DFT results

Li8TeSe3O16 (P2) by SOGGA (remark: doubtful: it includes the strain energy of another functional's geometry) -> E_mix (ref. Li₂TeO₄ and Li₂SeO₄, both P4122) 5.030 meV per atom